[SG4] Nb2CSe2, P on the C site in a sheet, 1-in-9 replacement (remark: doubtful: it includes the strain energy of another functional's geometry): substitution energy = 0.37 eV
[TM] Hf2ZrS4Se2, Nb on the Zr site in a sheet, 1-in-4 replacement (remark: doubtful: it includes the strain energy of another functional's geometry): substitution energy = 2.23 eV